First-principles data

r2SCAN run on SnAg2Sc2S6 in C2/m finished: formation energy from the elements = -1.2 eV/atom
r²SCAN+D3(BJ) run on TaHf3S4Se4 in Cm finished: N(E) within ~0.4 eV of EF = 0.264 states/eV per atom
r2SCAN run on Nb3Ti4C3N4 in I4mm finished: N(E) within ~0.4 eV of EF = 0.390 states/eV per atom
LDA run on Y6Se2S3 in P-1, neutral missing Y atom (next to 3 S and 3 Se), relative to the pure elements, supercell of 33 atoms (remark: doubtful: it includes the strain energy of another functional's geometry) finished: defect formation enthalpy ΔHf = 2.1 eV
r2SCAN run on AgBO2 in C2/c, (001) surface, 11.4 Å film finished: calculated bandgap = 2.2 eV
optPBE-vdW run on Y2Cu4GaAl3 in P-4m2, neutral Ga-on-Y antisite, 30-atom cell, from the pure elements (remark: doubtful: it includes the strain energy of another functional's geometry) finished: defect formation enthalpy ΔHf = 3.1 eV
BEEF-vdW run on barium sulphide in F-43m finished: bulk elastic modulus = 27 GPa [expt.: BaS (Fm-3m): bulk modulus = 55.1 GPa (powder, isothermal, pressure derivative assumed 5.5, static compression)]
BEEF-vdW run on ZrScLa2As4 in P2/m, neutral missing La atom (site 1 of 2), relative to the pure elements, supercell of 32 atoms (remark: doubtful: it includes the strain energy of another functional's geometry) finished: defect formation enthalpy ΔHf = 4.0 eV